First-principles data

When SnTe2 (Fd-3m) is calculated with WC, the computed band gap is 0.0 eV.
When Hf2CrSi6 (C222, no. 21) is calculated with PBEsol+DMFT, the largest lasting moment of a d shell in the paramagnet is 0.273 μB, the largest instantaneous moment of a d shell is 1.990 μB and the mass enhancement of the quasiparticles is 1.146.